Simulation summary

formula	case	theory	remark	site-to-site variation (standard deviation) of ΔH_f for the defect with charge -1 [eV]
interstitial chlorine in amorphous InGaZnO₄ quenched at 270 K/ps	electron chemical potential at the CBM, ½Cl₂ as the reservoir	DD-PBE0	a learned potential made the glass; not checked against measurements	0.39